When a sheet of SnSe2 (+1.5% biaxial strain in its plane) is calculated with PBEsol, the hole mass (harmonic mean over directions) is 0.354 m_e, the energy relative to the unstrained cell is 4.185 meV/atom and the mean in-plane stress, positive in tension is 1.131 N/m.

We ran PBEsol on monoclinic Al₃B₅N₈ [Cm] (remark: doubtful) and found that its hole mass (harmonic mean over directions) is 0.716 m_e.

When rhombohedral ordered In₀.₂Al₀.₈Sb [R3m] (pressurized to 2 GPa) is calculated with PBEsol, the hole mass (harmonic mean over directions) is 0.180 m_e.

We ran mBJ on trigonal Hg₃S₂Se [P3m1] and found that its hole mass (harmonic mean over directions) is 0.147 m_e.

We ran PBEsol on rhombohedral In₂Zn₂CdO₆ [R3m] ((112̄0) in-plane biaxial strain of +1.6%, no out-of-plane cell relaxation) (remark: doubtful) and found that its hole mass (harmonic mean over directions) is 0.930 m_e and its energy relative to the unstrained cell is 5.664 meV/atom.

When an isolated sheet of Sn₃S₄Se₂ (in-plane εxx = εyy = +1.5%) is calculated with PBE, the hole mass (harmonic mean over directions) is 0.478 m_e.

We ran GFN1-xTB (tight binding) on rhombohedral B₄N₃P [R3̄m] (shear strain of +1.5% between the [11̄00] and [112̄0] directions) (remark: doubtful) and found that its hole mass (harmonic mean over directions) is 5.507 m_e.

We ran PBE+U on rutile (titanium dioxide) (uniaxial strain ε = -2.4% along [001]) and found that its hole mass (harmonic mean over directions) is 2.487 m_e, its energy relative to the unstrained cell is 7.329 meV/atom and its uniaxial stress, positive in tension is -8.947 GPa. Experiment gives unstrained TiO2 (anatase, I41/amd) a hole mass of 0.8 m_e.

We ran LDA on ScGe2SbTe5 [P3m1] (-0.75% biaxial strain in the (0001) plane) and found that its hole mass (harmonic mean over directions) is 0.141 m_e.

When rhombohedral BiKO₂ [R3̄m] (pressurized to 2.5 GPa) is calculated with BLYP (remark: doubtful), the hole mass (harmonic mean over directions) is 2.258 m_e.

We ran r2SCAN on In2Ga2P3As [R3m] (+3% uniaxial strain along [0001], other dimensions held) and found that its hole mass (harmonic mean over directions) is 0.141 m_e, its energy relative to the unstrained cell is 9.524 meV/atom and its uniaxial stress, positive in tension is 4.277 GPa.

We ran PBEsol on calcite-type gallium borate (remark: doubtful) and found that its hole mass (harmonic mean over directions) is 1.374 m_e.